Simulation summary

gallium mononitride, complex of a Be dopant on a Ga site and H in an interstitial position (Be$_{\mathrm{Ga}}$–H$_{\mathrm{i}}$), q = 0, C3v
functional: HSE06 at r2SCAN's lattice
bond length H-N (at the defect): 1.010 Å
distance H···N (to the nearest acceptor that the defect's H faces): 2.5 Å
mean distance from Be to 3 N neighbours (for the defect's Be): 1.708 Å

amorphous mixed oxide of indium, gallium and zinc in the atomic proportions 1:1:4, O atom (neighbours Zn at 1.90 Å (which has 4 O), Zn at 1.91 Å (4 O), Zn at 1.92 Å (4 O); 3.19 Å from the defect) at an O vacancy holding one H (charge +1; as H on metal; the missing O was bonded to 1 Ga and 2 Zn; nearest metals Ga at 1.7 Å, Zn at 1.9 Å, Zn at 2.9 Å, Ga at 3.4 Å and Zn at 3.4 Å)
functional: LAK on r2SCAN geometries
remark: such values missed their lab check; a learned potential made the glass
quadrupole coupling C_Q of ¹⁷O: 3.79 MHz
field-gradient asymmetry η: 0.63

freestanding anatase (I41/amd) TiO$_2$ (100) slab with 9 cation layers, unpassivated
functional: r2SCAN+rVV10
remark: not checked against measurements
surface energy (mean of both faces): 0.99 J/m²
magnitude of the difference between its faces' vacuum levels: 0.01 eV

the gas-phase dissociative electron attachment e⁻ + NiF(OH) → Ni(OH)⁻ + F
functional: ωB97M-V//ωB97X-D3(BJ)
remark: not checked against measurements; a ground state's spin is unsure
thermochemical threshold energy at 0 K: 4.11 eV

the reaction HCHO* → HCO* + H* on Ru/Si-terminated CsCl-type RuSi(110)
functional: optB88-vdW//rev-vdW-DF2
remark: not checked against measurements
reaction energy (each species adsorbed separately): 0.25 eV

tetragonal Pt$_5$InAs (P4/mmm), r2SCAN lattice parameters and atomic positions
functional: DFT-PBEsol
product ρλ of resistivity and mean free path (constant mean free path, along a): 47.3 ×10⁻¹⁶ Ω m²
product ρλ of resistivity and mean free path (constant mean free path, along c): 31.4 ×10⁻¹⁶ Ω m²
product ρλ of resistivity and mean free path (constant mean free path, from the conductivity's mean over directions): 40.4 ×10⁻¹⁶ Ω m²

wurtzite BeO (P63mc)
functional: DFT-r2SCAN
on-site force constant of Be (softest direction): 15.8 eV/Å²
on-site force constant of Be (intermediate direction): 16.9 eV/Å²
on-site force constant of Be (stiffest direction): 16.9 eV/Å²

aqueous cleavage of the Zn-O bond of Zn(OH)(H2O)2-OZn(OH)(H2O)2 (a cluster model of an oxide of In, Ga, Zn or Sn, such as IGZO or ITO) by F⁻, 3 additional explicit H₂O, etchant at 1 mol L⁻¹, path starting with binding of the new group at the metal center
functional: PBE0-D3(BJ)/SMD//B3LYP-D4
remark: this method missed its lab check; includes the metal's uptake of water; the metal may hold too few waters; forms with a further bridge, which can be much lower, were left out
Gibbs energy of the reactant complex relative to the separated reactants (25 °C): -8.8 kJ/mol
Gibbs energy of the first transition state relative to the separated reactants (Zn-F forms, 25 °C): 17.2 kJ/mol
Gibbs energy of the intermediate relative to the separated reactants (with the bond whole and a new group other than water on the metal, 25 °C): -8.5 kJ/mol
Gibbs energy of the second transition state relative to the separated reactants (Zn-O breaks, 25 °C): 23.8 kJ/mol
Gibbs energy of the product complex relative to the separated reactants (25 °C): 5.3 kJ/mol

host Al-O bond close to the interface of an amorphous Al$_2$O$_3$ film on amorphous InGaZnO$_4$, 0.1 Å into the amorphous InGaZnO4 from interface 1, total charge 0, reaction: Al-O + H2 → Al-H + H-O
functional: DFT-r2SCAN
remark: one path at one site in one model; the bonds that change differ from those named; a doubtful saddle; no saddle lies above both ends; only H's modes are counted; not checked against measurements
zero-point correction to the forward barrier (with hydrogen): 0.117 eV
zero-point correction to the forward barrier (with deuterium): 0.083 eV
zero-point correction to the reverse barrier (with hydrogen): 0.000 eV
zero-point correction to the reverse barrier (with deuterium): 0.000 eV
zero-point correction to the reaction energy (with hydrogen): 0.117 eV
zero-point correction to the reaction energy (with deuterium): 0.083 eV

bare Ir(111) slab, C atom (bonded to 2 C and N, and to Ir of the surface) of intact adsorbed aniline, coverage 0.98 × 10¹⁴ cm⁻²
functional: r2SCAN ΔSCF on r2SCAN+rVV10 geometries
remark: not checked against measurements
core-level C 1s binding-energy shift (relative to C bonded to N and 2 C in gaseous aniline, after adding the adsorbate-free surface's work function): -0.02 eV
initial-state part of the C 1s shift (relative to C bonded to N and 2 C in gaseous aniline, after adding the adsorbate-free surface's work function): 2.95 eV
final-state (screening) part of the C 1s shift (relative to C bonded to N and 2 C in gaseous aniline, after adding the adsorbate-free surface's work function): -2.97 eV

amorphous InGaZnO4, O atom (bonded to 1 Ga and 3 Zn; 2.62 Å from the defect) at an O vacancy holding one H (charge -1; as H on metal; the missing O was bonded to 1 In, 1 Ga and 2 Zn; nearest metals Ga at 1.7 Å, Zn at 2.0 Å, Zn at 2.4 Å, In at 3.1 Å and Ga at 3.2 Å)
functional: LAK on r2SCAN geometries
remark: such values missed their lab check; a learned potential made the glass; it may ionize in a larger cell; metals trap two of the electrons, and in HSE06 such forms are almost never as stable as charge +1; the sign means little, as η is near 1
quadrupole coupling C_Q of ¹⁷O: -1.59 MHz

hexagonal Bi$_2$Ta$_3$S$_6$ (P6$_3$/mcm), r2SCAN lattice parameters and atomic positions
functional: LAK + Boltzmann transport with a constant relaxation time
remark: the same calculation in r2SCAN missed its lab check on Hall coefficients for a constant mean free path
ordinary weak-field Hall coefficient at 295 K (negative if electron-like) (field along a): 10.8 ×10⁻¹⁰ m³/C
ordinary weak-field Hall coefficient at 295 K (negative if electron-like) (field along c): 47.0 ×10⁻¹⁰ m³/C
ordinary weak-field Hall coefficient at 295 K (negative if electron-like) (averaged over directions): 22.9 ×10⁻¹⁰ m³/C